Simulation summary

1. clean Rh(111) surface, Cl atom (bonded to 3 Rh of the surface; one of 2 alike) of reacted SOCl2 (split into OS (on Rh) and 2 × Cl (on Rh)), coverage 1.01 per nm²: RPBE ΔSCF on r2SCAN+rVV10 geometries (remark: other products may be lower) binding energy of the Cl 2p3/2 photoemission line (zero at the Fermi level, calibrated using one measured line) 198.65 eV
2. aminated monoclinic HfO2(001), with 3.8 bridging NH2 and 3.8 bridging OH per nm², Cl atom (in Cl3Hf; bonded to Hf; accepting an H bond from N; one of 2 alike) of the adsorbed product of the step N-H* + HfCl4 → N-HfCl3* + HCl, coverage 0.95 per nm²: r2SCAN ΔSCF on r2SCAN+rVV10 geometries (remark: its lab check passed, but had no case like this; the surface is metastable, as it has a lower form; the product may have lower forms) BE(Cl 2p3/2) relative to E_vac of the surface prior to adsorption (single-line experimental calibration) 202.71 eV
3. bare Ru(0001), Cl atom (in Cl2Si; bonded to Si) of reacted Si2Cl6 (split into ClSi (on Ru), 3 × Cl (on Ru) and Cl2Si (on Ru)), coverage 0.99 per nm²: r2SCAN ΔSCF on r2SCAN+rVV10 geometries (remark: its lab check passed, but had no case like this; other products may be lower) binding energy of the Cl 2p3/2 photoemission line (zero at the Fermi level, calibrated using one measured line) 199.06 eV
4. bare CoSi2(111), ending in a Si-Co-Si trilayer, Cl atom (bonded to Si and Co of the surface) of reacted WCl5 (split into Cl2W (on Co and Si), 2 × Cl (on Si) and Cl (on Co and Si)), coverage 0.91 per nm²: PBEsol ΔSCF on r2SCAN+rVV10 geometries (remark: its lab check passed, but had no case like this; other products may be lower) binding energy of the Cl 2p3/2 photoemission line (zero at the Fermi level, calibrated using one measured line) 198.71 eV
5. clean (100) facet of the cubic polymorph of TaN (distorted structure), Cl atom (bonded to Ta of the surface) of reacted SiMe3Cl (split into C3H9Si (on Ta) and Cl (on Ta)), coverage 0.65 per nm²: RPBE ΔSCF on r2SCAN+rVV10 geometries (remark: its lab check passed, but had no case like this; the thin slab distorts; the surface is metastable, as it has a lower form; the slab is probably too thin, so it may be 0.4 eV off; other products may be lower) binding energy of the Cl 2p3/2 photoemission line (zero at the Fermi level, calibrated using one measured line) 198.47 eV
6. clean Mo(110) surface, Cl atom (bonded to 3 Mo of the surface) of the adsorbed product of the step SiCl4 → SiCl3* + Cl*, coverage 0.89 per nm²: RPBE ΔSCF on r2SCAN+rVV10 geometries (remark: its lab check passed, but had no case like this; the product may have lower forms) binding energy of the Cl 2p3/2 photoemission line (zero at the Fermi level, calibrated using one measured line) 199.41 eV
7. Si(100)-(2×1), with one Cl on each dimer atom, surface Cl atom (bonded to Si, and to Hf of the adsorbate; 0.1 Å below the adsorbate-free surface's top heavy atom; one of 2 alike) beside intact adsorbed HfF4, coverage 0.85 per nm²: PBEsol ΔSCF on r2SCAN+rVV10 geometries (remark: its lab check passed, but had no case like this; at best metastable, as a reacted form is lower) BE(Cl 2p3/2) relative to E_vac of the surface prior to adsorption (single-line experimental calibration) 204.91 eV
8. bare RuAl(110), Cl atom (bonded to W, and to Ru of the surface; Cl-W 2.32 Å, Cl-surface Ru 2.41 Å) of intact adsorbed WOCl4, coverage 1.00 per nm²: RPBE ΔSCF on r2SCAN+rVV10 geometries (remark: its lab check passed, but had no case like this; at best metastable, as a reacted form is lower) binding energy of the Cl 2p3/2 photoemission line (zero at the Fermi level, calibrated using one measured line) 199.25 eV
9. bare W(110), Cl atom (bonded to 3 W of the surface; one of 3 alike) of reacted Si2Cl6 (split into ClSi (on W), Cl2Si (on W) and 3 × Cl (on W)), coverage 0.88 per nm²: r2SCAN ΔSCF on r2SCAN+rVV10 geometries (remark: its lab check passed, but had no case like this; other products may be lower) binding energy of the Cl 2p3/2 photoemission line (zero at the Fermi level, calibrated using one measured line) 199.60 eV
10. pristine (0001) facet of β-phase Si3N4, Cl atom (bonded to Al, and to Si of the surface; one of 2 alike) of intact adsorbed AlCl3, coverage 0.67 per nm²: HSE06 ΔSCF on r2SCAN+rVV10 geometries (remark: its lab check passed, but had no case like this; the surface is metastable, as it has a lower form; at best metastable, as a reacted form is lower) BE(Cl 2p3/2) relative to E_vac of the surface prior to adsorption (single-line experimental calibration) 206.39 eV
11. NH2/H-terminated GaN(10-10) (one NH2 on each top-layer Ga, one H on each top-layer N), Cl atom (in ClMoO2; bonded to Mo) of the adsorbed product of the step N-H* + MoO2Cl2 → N-MoO2Cl* + HCl, coverage 1.01 per nm²: PBEsol ΔSCF on r2SCAN+rVV10 geometries (remark: its lab check passed, but had no case like this; the product may have lower forms) BE(Cl 2p3/2) relative to E_vac of the surface prior to adsorption (single-line experimental calibration) 202.55 eV
12. Ir(111)-(2×2) with 0.25 ML of O in fcc sites, Cl atom (bonded to W, and to Ir of the surface; one of 2 alike) of intact adsorbed WCl5, coverage 0.98 per nm²: PBEsol ΔSCF on r2SCAN+rVV10 geometries (remark: its lab check passed, but had no case like this; a bond of the surface opens) binding energy of the Cl 2p3/2 photoemission line (zero at the Fermi level, calibrated using one measured line) 198.38 eV
13. pristine (0001) facet of α-phase Al2O3, Cl atom (bonded to Zr) of intact adsorbed ZrCl4, coverage 0.73 per nm²: r2SCAN ΔSCF on r2SCAN+rVV10 geometries (remark: its lab check passed, but had no case like this) BE(Cl 2p3/2) relative to E_vac of the surface prior to adsorption (single-line experimental calibration) 203.30 eV
14. clean NiSi(010) slab (Miller indices referred to the Pnma cell with b shortest), Cl atom (in CH3AlCl; bonded to Al, and to Ni of the surface) of reacted AlMe2Cl (split into CH3AlCl (on Ni and Si) and CH3 (on Si)), coverage 0.89 per nm²: RPBE ΔSCF on r2SCAN+rVV10 geometries (remark: its lab check passed, but had no case like this; the thin slab distorts; the surface is metastable, as it has a lower form; other products may be lower) binding energy of the Cl 2p3/2 photoemission line (zero at the Fermi level, calibrated using one measured line) 198.86 eV
15. clean rutile SnO2(110), Cl atom (in ClMoO2; bonded to Mo, and to Sn of the surface) of the adsorbed product of the step MoO2Cl2 → MoO2Cl* + Cl*, coverage 0.78 per nm²: r2SCAN ΔSCF on r2SCAN+rVV10 geometries (remark: its lab check passed, but had no case like this; the product may have lower forms) BE(Cl 2p3/2) relative to E_vac of the surface prior to adsorption (single-line experimental calibration) 205.49 eV
16. OH-terminated amorphous SiO2 (4.1 OH nm⁻²), Cl atom (bonded to Ta; Cl-Ta 2.26 Å) of intact adsorbed TaCl5, coverage 0.69 per nm²: HSE06 ΔSCF on r2SCAN+rVV10 geometries (remark: its lab check passed, but had no case like this; one small patch, and a learned potential made the glass; the surface is metastable, as it has a lower form) BE(Cl 2p3/2) relative to E_vac of the surface prior to adsorption (single-line experimental calibration) 205.11 eV